First-principles data

According to DFT-r2SCAN, a 2D sheet of Cl3HMn has an E_vac − E_CBM of 3.6 eV.